{"compound": "molecule of O2 occupying an interstice of a low-density amorphous InGaZnO4 network (mass density 5.24 g/cm³)", "system": "at the edge of a void, where it stays an S = 1 O2 molecule at net charge 0, neither O attached to a metal, electron chemical potential at the CBM, O2 gas reservoir", "method": "r2SCAN meta-GGA", "remark": "a learned potential made the glass; not checked against measurements, and a related check on crystals missed; without dispersion; one site in one model", "formation energy (charge 0) [eV]": -0.16, "formation energy (charge -1) [eV]": -0.38, "formation energy (charge -2) [eV]": -0.58}
{"compound": "Mo(C6H6) adsorbed on the Si-terminated Mo3Si(110) surface", "method": "rev-vdW-DF2", "remark": "this method missed its lab check", "formation energy (against Mo(s), CH4(g) and H2(g)) [eV]": 5.19}
{"compound": "Al(C2H5)2 on the mixed aluminum/iridium-terminated IrAl (110) surface", "method": "optB88-vdW//rev-vdW-DF2", "remark": "the same calculation in rev-vdW-DF2 missed its lab check", "formation energy (against Al(s), CH4(g) and H2(g)) [eV]": 0.76}
{"compound": "MoO2(acac)(ads) on Mo(110)", "system": "acac: acetylacetonate", "method": "optB88-vdW//rev-vdW-DF2", "remark": "the same calculation in rev-vdW-DF2 missed its lab check", "formation energy (against Mo(s), CH4(g), H2O(g) and H2(g)) [eV]": 0.27}
{"compound": "CH3C(C)C(CH3)CHO adsorbed on the Ru(10-15) surface", "method": "r2SCAN+rVV10//rev-vdW-DF2", "remark": "the same calculation in rev-vdW-DF2 missed its lab check", "formation energy (against CH4(g), H2O(g) and H2(g)) [eV]": 4.31}
{"compound": "MoO2(NH2)Cl2 adsorbed on the Mo/N-terminated (001) surface of β-Mo2N", "method": "r2SCAN+rVV10//rev-vdW-DF2", "remark": "the same calculation in rev-vdW-DF2 missed its lab check", "formation energy (against Mo(s), HCl(g), NH3(g), H2O(g) and H2(g)) [eV]": -6.77}
{"compound": "an interstitial N2 molecule in amorphous In-Ga oxide (In:Ga = 1:5)", "system": "at a site beside a void where it rests at charge 0 as an N2 molecule, with N bonded to no metal, and N bonded to no metal, Fermi level at the conduction band minimum, against N2 gas", "method": "HISS", "remark": "a learned potential made the glass; not checked against measurements; without dispersion; one site in one model", "formation energy (charge 0) [eV]": 1.07}
{"compound": "Al(CH2CHCH2)(N(CH3)2) adsorbed on Al/Co-terminated CoAl(110)", "method": "optB88-vdW//rev-vdW-DF2", "remark": "the same calculation in rev-vdW-DF2 missed its lab check", "formation energy (against Al(s), CH4(g), NH3(g) and H2(g)) [eV]": 2.13}